With RPBE//r²SCAN+rVV10, we obtain for Ge(110), with one H on each top Ge atom, after replacing 6.6 H per nm² by Br (1.36 nm² cell) (remark: r2SCAN+rVV10 missed its lab check on level shifts) a shift of the vacuum level from the unmodified surface (against the potential deep in the slab) of 1.19 eV.

Calculations on GaN(0001), with NH2 on three in four of the top Ga atoms and NH3 on the rest, after replacing 1.0 NH2 per nm² by Cl (1.05 nm² cell) with RPBE//r²SCAN+rVV10 (remark: the polar slab has an unscreened field) yield a shift of the vacuum level from the unmodified surface (against the potential deep in the slab) of 0.30 eV.

With rev-vdW-DF2//r²SCAN+rVV10, we obtain for β-Si3N4(10-10) with 4.5 NH2 and 4.5 NH per nm², in which F has replaced 0.8 NH2 per nm² (1.32 nm² supercell) a shift of the vacuum level from the unmodified surface (against the potential deep in the slab) of 0.21 eV.

Calculations on hydroxylated monoclinic ZrO2(001), with 7.5 bridging OH per nm², after replacing 3.7 OH per nm² by F (1.07 nm² cell) with RPBE//r²SCAN+rVV10 yield a shift of the vacuum level from the unmodified surface (against the potential deep in the slab) of 0.71 eV.

Calculations on a rearranged form of fluorinated α-Al2O3(1-102), with terminal F and bridging F, after adsorbing 6.6 HF per nm² (1.22 nm² supercell) with r²SCAN+rVV10 (remark: a rebuilt layer, which a real surface needn't reach) yield a shift of the vacuum level from the unmodified surface (against the potential deep in the slab) of -0.49 eV.

Calculations on α-quartz SiO2(10-10) with 7.6 vicinal silanols per nm², after replacing 5.3 OH per nm² by Cl (1.31 nm² cell) with RPBE//r²SCAN+rVV10 yield a shift of the vacuum level from the unmodified surface (against the potential deep in the slab) of 0.19 eV.

Calculations on diamond(111), with one H on each top C atom, after adsorbing 13.7 H per nm² (0.88 nm² supercell) with RPBE//r²SCAN+rVV10 (remark: a rebuilt layer, which a real surface needn't reach; r2SCAN+rVV10 missed its lab check on level shifts) yield a shift of the vacuum level from the unmodified surface (against the potential deep in the slab) of -0.03 eV.